## monoclinic ZrPt3Si3Ge [Pm], +1% (001) biaxial strain
DFT (PBEsol) results
electronic DOS in a window of about ±0.2 eV centered on the Fermi energy: 0.419 states/eV per atom
strain energy: 1.768 meV/atom
average in-plane stress (tensile positive): 1.890 GPa

## trigonal AuCoAs2 [P-3m1], +3% (10-10) biaxial strain
DFT (PBE) results
cell length c: 5.491 angstrom
ρ: 9.635 g/cm3
mean nearest-neighbor separation: 2.489 angstrom
min. Co–1NN distance: 2.403 angstrom
distance from cobalt to the furthest atom in its first coordination sphere: 2.745 angstrom

## monoclinic La2Co2GaB2 [C2/c]
DFT (PBE) results
maximum local spin moment: 0.010 μ_B

## H-phase Ti2AlC, 6 GPa
PET-OMat-S (machine-learned potential) results
V/N: 13.4 A^3/atom